Simulation summary

RPBE on rescaled r2SCAN geometries run on TaN [P-6m2], cleavage through a sheet of B on N sites in the (10-10) plane, WC-type structure, 2.95 B per nm² or 1 per 4 primitive cells of the plane, neutral cell, cut between atomic planes 1.70 Å apart, with N outermost on one side and Ta on the other (remark: not checked against measurements; may be of another magnetic state; the clean faces are a reconstruction, which may need heat to form) finished: change in the relaxed work of separation per B atom (its segregation energy from the crystal to the new surface, negative if it embrittles) = 0.23 eV, relative change in the relaxed work of separation (from the pure crystal's) = 3.7 %, relaxed work of separation (both faces together) = 3.02 J/m²